Crystal; Functional; Shortest distance to an Ag atom at the transition state of the lowest-barrier hop [Å]; Height h at the TS of the most favorable hop, above the top atom of the clean surface [Å]; Atoms-in-molecules (AIM) charge at the saddle point of the minimum-barrier hop [e]; abs(μ_spin) on the adatom (Hirshfeld, easiest-hop saddle) [μ_B]
Co/Ag(111) (single adatom, 3% biaxial compression); r²SCAN+rVV10; 2.51; 1.92; 0.22; 2.16